Computed values

r2SCAN+rVV10 run on hexagonal ZnTe (No. 186) finished: non-polar reference's energy above the crystal = 222 meV/atom
r2SCAN run on NiZr₂S₄ (No. 8) finished: non-polar reference's energy above the crystal = 188 meV/atom
r2SCAN run on 27R-SiC (R3m) finished: non-polar reference's energy above the crystal = 641 meV/atom
r2SCAN run on cobaltite (CoAsS) finished: non-polar reference's energy above the crystal = 437 meV/atom
r2SCAN+rVV10 run on Ba2LaInSe5 (Cmc21) finished: non-polar reference's energy above the crystal = 140 meV/atom